Calculated properties

Within r2SCAN on r2SCAN+rVV10 geometries, the reaction Si-C + HCl → Si-Cl + H-C of one molecule with one Si-C bond in hydrogenated amorphous silicon carbonitride (SiCN:H) with 39% H (modelled as Si36N22C28H54) (at one 1.85 Å bond picked as typical, with the attacked Si bonded to 1 H, 1 N and 2 C, and the leaving C to 1 H and 3 Si at angles of 106°, 110° and 116° to the bond) (remark: not checked against measurements; the glass is a bond-switching model) is found to have a reactant complex energy with respect to the isolated molecule and the empty glass of 0.05 eV.